According to r2SCAN+U, Ba2Mo3O10 (C2/m) (at 300 K) has a lattice thermal conductivity within one 100 nm grain (a) of 1.5 W/(m K), a lattice thermal conductivity within one 100 nm grain (b) of 1.3 W/(m K) and a lattice thermal conductivity within one 100 nm grain (c) of 1.2 W/(m K).